Computed values

a shorted capacitor of wurtzite Al0.67Sc0.33N (0001) between Ti-ended TiN(111) electrodes, 8 cation planes thick, ordered alloy with zigzag chains of the rarer cation, rock-salt TiN strained to fit the film, abrupt single-domain model, with 1 N removed and 1 O added for each outermost cation at its top interface, polarized toward the top interface, at the interface that the polarization points toward
functional: r²SCAN+rVV10
remark: not checked against measurements; the electrode is strained by up to 5.6%
Al(film)–Ti(electrode) contacts per unit interface area: 21.7 per nm²
d_min(Al_film–Ti_electrode): 2.67 Å
mean interfacial bond length between film Al and electrode Ti: 2.89 Å
Sc(film)–Ti(electrode) contacts per unit interface area: 14.5 per nm²
d_min(Sc_film–Ti_electrode): 2.79 Å
mean interfacial bond length between film Sc and electrode Ti: 3.35 Å